Ru at the coincidence interface of Cu(111) with Ta-terminated rock-salt TaN(111), one solute atom per 0.72 nm², matched at 13:9 surface cells, rotated by 13.9°, TaN strained by -2.3% and -2.3% by DFT-r2SCAN (remark: this method missed its lab check; an idealized interface, with no sites tried inside the TaN; the partner has distorted; the conductor would break within itself first) -> free-surface minus interface segregation energy per solute atom (Rice-Wang, negative = embrittling), with the solute on the TaN fracture surface -0.40 eV, W$_{sep}$(segregated) − W$_{sep}$(clean) per unit area, solute on the TaN fracture surface -0.09 J/m^2
Ca at the Σ9 symmetric tilt boundary with GB plane (114) and tilt axis [1$\bar{1}$0] in bcc Mo, solute concentration at the boundary of 1 atom/0.84 nm² by RPBE (remark: only its sign in r2SCAN was checked against measurements) -> free-surface minus interface segregation energy per solute atom (Rice-Wang, negative = embrittling), with the solute at its as-cleaved surface site -1.48 eV
Ge at the Σ9 (221)[1-10] symmetric tilt grain boundary in fcc Rh, one solute atom per 0.87 nm² by DFT-PBEsol (remark: only its sign in r2SCAN was checked against measurements) -> Rice-Wang strengthening energy per solute atom (positive = strengthening, negative = embrittling), solute in its most stable site on either fracture surface -1.03 eV
Sb substituting for Si at the coincidence interface of tetragonal WSi2(110) with N-terminated TiN(111), one solute atom per 0.71 nm², matched at 4:9 surface cells, rotated by 0.2°, TiN strained by 1.2% and 0.4% by DFT-PBEsol (remark: the same calculation in r2SCAN missed its lab check; an idealized interface, with no sites tried inside the TiN; the fracture surfaces are metastable) -> free-surface minus interface segregation energy per solute atom (Rice-Wang, negative = embrittling), with the solute on the TiN fracture surface -0.19 eV
zirconium at the Σ7 (321)[$\bar{1}$11] symmetric tilt grain boundary in fcc copper, solute concentration at the boundary of 1 atom/0.96 nm² by DFT-r2SCAN (remark: only its sign was checked against measurements) -> Rice-Wang strengthening energy per solute atom (positive = strengthening, negative = embrittling), solute in its most stable site on either fracture surface 0.79 eV, change in ideal work of separation per area, solute in its most stable free-surface site on either side 0.13 J/m^2